Calculated properties

RPBE predicts that diffusion of the interstitial O along the Σ3 (112)[1-10] symmetric tilt grain boundary in L12 Al3Sc (remark: not checked against measurements) has a segregation energy of the defect from the Al₃Sc lattice interior (negative = trapped at the boundary) of -1.04 eV.